Computed values

| Formula | Space group | Case | Theory | Remark | Surface energy [J/m2] |
|---|---|---|---|---|---|
| hexagonal Sr₃PdSn₃Bi₂ | P6̄2m | (101̄0) surface plane, t_film = 21.2 Å | WC | doubtful: it includes the strain energy of another functional's geometry | 0.56 |
| rhombohedral Cu₃Al₄ | R3̄m | (112̄0) surface plane, t_film = 7.0 Å | DFT-LDA | doubtful: it includes the strain energy of another functional's geometry | 1.32 |
| hexagonal Sc₃IrRh₂Sn₃ | P6̄2m | (101̄0) surface plane, t_film = 6.4 Å | DFT (r2SCAN) | - | 1.51 |
| hexagonal MgCu₂ | P6₃/mmc | (101̄0) surface plane, t_film = 12.8 Å | EAM (force field) | - | 0.95 |
| trigonal GaAl₅ | P3̄m1 | (101̄0) surface plane, t_film = 7.4 Å | PET-OMat-S (machine-learned potential) | - | 0.80 |
| tetragonal HfTiNbSn | P4mm | (110) surface plane, t_film = 4.9 Å | DFT (r2SCAN) | - | 1.59 |
| trigonal Zr₄Sn₂CN | P3̄m1 | (112̄0) surface plane, t_film = 6.6 Å | DFT (r2SCAN) | - | 1.78 |
| trigonal PbSn₂Se₂Te | P3m1 | (112̄0) surface plane, t_film = 8.6 Å | rev-vdW-DF2 | doubtful: it includes the strain energy of another functional's geometry | 0.41 |